Crystal	Space group	Case	Theory	Remark	Result	experimental value
(110)-oriented cubic titanium carbide surface	-	slab thickness = 12.3 Å	WC	doubtful: it includes the strain energy of another functional's geometry	surface energy 3.97 J/m²	TiC (Fm-3m): mean surface energy = 1.19 J/m² (face)
Rb2PdAgF6	I4/mmm	neutral Rb vacancy, 30-atom cell, from the pure elements	rev-vdW-DF2	doubtful: it includes the strain energy of another functional's geometry	defect formation energy 4.15 eV	-
B2AlAsSb2	P3m1	Bi substitutional on Sb (4-fold site), 1 of 8 replaced	PBEsol	-	substitution energy 0.78 eV	-
CdPbSSe	R3m	-	GLLB-SC	-	computed smallest direct gap 1.597 eV	-
WSSe	P-3m1	-	PET-OMAD-S+D3(BJ) (machine-learned potential)	-	volume 17.7 Å³ per atom	-
PbSnSTe	R3m	neutral Te vacancy, 28-atom cell, from the pure elements	PBEsol	doubtful	defect formation energy 1.47 eV	-
ordered PbTe0.5S0.5	P4/mmm	-	PBEsol	-	elastic Debye temperature 201.4 K	-
GaAlNAs	R3m	Pb substituting for Ga, 1 in 7	PBE	-	lattice constant a 3.491 Å; lattice constant c 19.12 Å; mean distance from the doped site to its nearest neighbour 2.648 Å; change in volume per atom 1.245 %	-
Al2In4As5P	P1	-	PBEsol	doubtful: the gap is so narrow that the bands may be inverted	hole mass (harmonic mean over directions) 0.063 m_e	-
(100)-oriented orthorhombic dinickel silicide surface	-	slab thickness = 7.5 Å	r²SCAN	doubtful: it includes the strain energy of another functional's geometry	surface energy 1.96 J/m²	-
(010)-oriented CoNiGeSi surface	Pmc2_1	slab thickness = 17.5 Å	PBEsol	-	surface energy 2.23 J/m²	-
Na2PtC2	P-3m1	(11-20) surface, 9.1 Å film	PBE	-	computed smallest direct gap 0.190 eV	-
IrNiGeSi	Pmn21	(100) surface, 3.5 Å film	PET-OMat-S (machine-learned potential)	-	surface energy 1.24 J/m²	-
MgZnO2	P3m1	neutral Mg-on-Zn antisite (site 1 of 2), 32-atom cell	HSE06@PBE	-	computed widest gap near the Fermi level 3.628 eV; computed gap between filled and empty levels 3.628 eV	Mg0.5Zn0.5O (alloy): band gap = 4.5 eV (film, metastable solid solution)
(11-20)-oriented Cd2AsCl surface	R3m	slab thickness = 8.8 Å	PBE	-	electron affinity 4.27 eV	-
ScAlN2	P3m1	-	PBEsol	-	lattice constant a 3.328 Å; lattice constant c 5.102 Å; density 3.392 g/cm³; mean distance to the nearest neighbour 1.940 Å; shortest distance between two atoms 1.884 Å	-
Na2Mg2SbP	Cm	-	HSE03	doubtful: it includes the strain energy of another functional's geometry	energy of mixing from NaMgP and NaMgSb in the P63mc structure 17.89 meV/atom	-
BaLaGaO4	I4mm	neutral Ga vacancy, 35-atom cell, chemical potentials of the pure elements	PBE+D3	doubtful: it includes the strain energy of another functional's geometry	defect formation energy 7.54 eV	-
(100)-oriented α-PbO2-type tin dioxide surface	Pbcn	slab thickness = 7.2 Å	PBE	-	surface energy 1.46 J/m²	-
Fe2CoNi2	Imm2	-	MACE-MPA-0 (machine-learned potential)	-	energy of formation -0.02 eV per atom	-
alpha-germanium selenide	Pnma	-	rev-vdW-DF2	-	energy of formation -0.25 eV per atom	formation enthalpy = -0.261 eV/atom (298.15 K, fluorine combustion calorimetry)
(10-10)-oriented wurtzite gallium nitride surface	-	slab thickness = 13.8 Å	r²SCAN	doubtful: it includes the strain energy of another functional's geometry	surface energy 1.86 J/m²	-
CrFe4	C2/m	(100) surface, 11.4 Å film	PBE	doubtful: it includes the strain energy of another functional's geometry	surface energy 2.81 J/m²	-
HfZrC2	Pmmn	-	PBE	-	density of states within about 0.4 eV of the Fermi level 0.148 states/eV per atom	-